DFT results

| Formula | Case | Functional | Remark | r(O-C) [angstrom] | r(O-Al) [angstrom] | Adsorbate–surface O–Ga bond length [angstrom] | Height along the surface normal, measured from the adsorbate-free slab's topmost heavy atom [angstrom] |
|---|---|---|---|---|---|---|---|
| amorphous InGaZnO4 with 6.9 OH per nm² | O atom (in C3H8AlO2; bonded to C and Al, and to Ga of the surface) of the adsorbed product of the step O-AlMe(OiPr)* + H2O → O-Al(OH)(OiPr)* + CH4 (earlier: AlMe2(OiPr) monomer binds at O-H and loses Me as CH4), coverage 0.86 per nm² | r²SCAN+rVV10 | one small patch, and a learned potential made the glass; the surface is metastable, as it has a lower form; the product may have lower forms | 1.46 | 1.84 | 1.93 | 0.6 |